Simulation summary

At the DD-r2SCANH with spin-orbit coupling level, SrRbBr3 in Pnma, #62 shows an excess of the least direct gap over the band gap by DD-r2SCANH of 0.00 eV.
According to r2SCAN, U2GeN2 in I4/mmm, #139 has a volume of 17.4 Å³/atom.
At the r2SCAN level, brownmillerite (AlFeCa2O5) shows a volume of 12.0 Å³/atom.
According to r2SCAN+rVV10, WN2 in Pmmn, #59 has a computed band gap of 0.63 eV.
At the r2SCAN level, Ga2CoSr2O7 in P-421m, #113 (element: Ga) shows a field gradient Vzz at Ga of -9.82 10²¹ V/m², an asymmetry η of the gradient at Ga of 0.39, a quadrupole coupling of ⁶⁹Ga of 40.58 MHz and a quadrupole resonance frequency of ⁶⁹Ga of 20.81 MHz.
At the r2SCAN level, EuLi2Ge in Fm-3m, #225 shows a bulk modulus of 40 GPa.
At the r2SCAN level, Cr2FeTlO8 in C2/m, #12 shows a largest atomic moment of 3.84 μB, a magnetisation of 0.00 T and a lead of parallel spins over the best other order of -16 meV per magnetic atom.
At the r2SCAN level, V2RhLiO6 in Pnnm, #58 shows an energy of formation of -2.09 eV/atom.
According to r2SCAN, SrCaF4 in P4/nmm has a net moment of 0.00 μB/atom.
According to r2SCAN+rVV10, Zr2Tm2O5Te2 in I4/mmm, #139 has an energy of formation of -3.11 eV/atom.
At the r2SCAN level, SrS2 in I4/mcm, #140 shows an energy of formation of -1.62 eV/atom.
When LiOH(H2O) (C2/m) is measured, the formation enthalpy is -788.3 kJ/mol (298 K). At the r2SCAN+D4 level, LiOH·H2O in Cm, #8 shows an energy of formation of -1.26 eV/atom.
At the r2SCAN level, Na6TiI8 in Fm-3m shows a computed least direct gap of 1.17 eV.
At the r2SCAN level, BaSrPt2O6 in P3m1 shows an energy of formation of -1.68 eV/atom.
According to r2SCAN+rVV10, CoSr2N2 in I4/mmm, #139 has a largest atomic moment of 2.05 μB, a magnetisation of 0.00 T and a lead of parallel spins over the best other order of -11 meV per magnetic atom.
According to HSEsol, LuGeCl7 in R-3 has a computed band gap of 6.05 eV.